At the r2SCAN meta-GGA level, a (110) film of Pb3S2I2 (about 12 Å thick (on the ordered crystal's own axes)) shows an electron affinity (EA) of 3.54 eV.
According to HSE12, the (10-10) surface of AgF (space group P63/mmc, no. 194) (7.9 Å film) has an electron affinity (EA) of 4.66 eV.
According to HSE06 hybrid DFT, the (010) surface of AuAsTe (space group Cm, no. 8) (6.0 Å film) has an electron affinity (EA) of 4.88 eV.
According to rVV10, a two-dimensional crystal of Pt3TeSe5 (space group R3, no. 146) (1 layer) (remark: doubtful) has an electron affinity (EA) of 4.66 eV.